| formula | space group | method | remark | density of states at the Fermi level [states/eV per atom] | mean Fermi velocity [10⁵ m/s] |
|---|---|---|---|---|---|
| Ta2MoHg | Fm-3m | WC | doubtful | 0.262 | 2.410 |